DFT results

Formula  Space group  System  Method  Work function [eV]
Hf2Nb2C3  C2/m  (100) surface, outermost layer C, subsurface Hf  r²SCAN  5.62
SrCu2Ge2  I4/mmm  (101) surface, outermost layer Sr, subsurface Cu  r²SCAN  1.88
TbRh2Si2  I4/mmm  (001) surface, outermost layer a half layer of Tb, subsurface Si  r²SCAN  2.80
CaCu2O4  Pmna  (010) surface, outermost layer a half layer of O, subsurface Cu  r²SCAN  6.73